## Hf3TiO8 in P-4m2
GGA-PBE results
formation enthalpy: -3.25 eV/atom

## monoclinic Li$_{4}$GeCS$_{6}$ in Cm, monoclinic
GGA-PBE results
density: 2.069 g/cc
mean nearest-neighbor separation: 2.097 Å
cell parameter a: 6.551 Å
b-axis length: 11.25 Å
unit cell dimension c: 6.662 Å
β (conventional cell): 94.63 °

## Pt2SSe in P-6m2
GGA-PBE results
DOS near E$_{F}$ (about ±0.2 eV): 0.572 states/eV per atom

## hexagonal VBC in P-6m2, hexagonal, +2.4% biaxial strain in the (11-20) plane
MACE-MPA-0 (machine-learned potential) results
elastic strain energy: 13.93 meV/atom
average of the two in-plane principal stresses (tension taken as positive): 11.72 GPa

## orthorhombic CoFeB in Ima2, orthorhombic
PW91 results
magnetization M: 0.96 μB per atom

## orthorhombic cesium lead bromide, -1% uniaxial strain along [100]
GGA-PBE results
remark: doubtful: the result may have an error that comes from the set-up or the analysis
effective mass of electrons: 0.67 m0

## orthorhombic Sn$_{5}$ZnO$_{6}$ in Pmm2, orthorhombic, +2% uniaxial strain along [010]
r2SCAN+D3(BJ) results
volume: 17.2 Å3/atom

## germanium selenide (GeSe), two-dimensional crystal, +2.25% uniaxial strain along a shortest lattice vector
GGA-PBE results
conduction band minimum below the vacuum level: 3.52 eV